DFT results

When CH<sub>3</sub>CH<sub>2</sub>C adspecies on the Si termination of Mo<sub>5</sub>Si<sub>3</sub>(110) is calculated with rev-vdW-DF2, the nearest surface Si distance from adsorbate C is 1.99 Å, the nearest surface Mo distance from adsorbate C is 2.09 Å, the max. C-C bond length (adsorbate) is 1.53 Å and the d<sub>max</sub>(C-H) within the adsorbate is 1.11 Å.
We ran rev-vdW-DF2 on CH<sub>3</sub> adsorbed on the Br-precovered (6.5 nm⁻²), Si-terminated (112) surface of tetragonal MoSi<sub>2</sub> (lateral cell area: 1.24 nm²) (remark: the surface itself rearranges; the layer rearranges into a higher form than its reference, and a lower one may exist; the layer has a lower arrangement that the search missed) and found that its nearest surface Si distance from adsorbate C is 1.88 Å and its d(C–H) in the adsorbate is 1.10 Å.